formula	space group	system	functional	result
PdTi2Zn	P4/mmm, tetragonal	at a (001) biaxial strain of +2%	DFT (PBEsol)	a-axis lattice constant 3.263 Å; c 5.717 Å
α-Sn	-	substitutional arsenic impurity (As(Sn)), on 1 of 32 sublattice sites	r2SCAN meta-GGA	a-axis lattice constant 6.560 Å; ⟨d_NN⟩ (dopant site, 4-fold coordination) 2.755 Å
CNb2O	P-6m2, hexagonal	-	DFT (PBE)	a-axis lattice constant 2.987 Å; c 5.886 Å
TiPBr	Pmmn	Sc substituting for Ti, 1 in 8	PBE+D3(BJ)	a-axis lattice constant 3.530 Å; cell parameter along the b axis 4.875 Å; c 7.612 Å; ⟨d_NN⟩ (dopant site, 6-fold coordination) 2.582 Å; relative change in volume per atom 2.080 %
Cd4S3Se	Amm2	-	DFT (PBE)	a-axis lattice constant 4.241 Å; cell parameter along the b axis 8.489 Å; c 12.00 Å
CN3Nb2Ti2	I4/mmm, tetragonal	boron replacing nitrogen (B(N)) (next to 2 Nb and 4 Ti), on 1 of 12 sublattice sites	DFT-LDA	a-axis lattice constant 4.312 Å; c 8.618 Å; ⟨d_NN⟩ (dopant site, 6-fold coordination) 2.168 Å; relative change in volume per atom 0.875 %
N2NbTa	P-6, hexagonal	-	DFT (PBEsol)	a-axis lattice constant 5.187 Å; c 5.786 Å
LiO3V	R-3, rhombohedral	-	DFT (PBEsol)	a-axis lattice constant 4.884 Å; c 13.96 Å